First-principles data

| Formula | Space group | Functional | Enthalpy of formation [eV/atom] |
|---|---|---|---|
| W2Mo9 | C2/m | SevenNet-l3i5 (machine-learned potential) | -0.02 |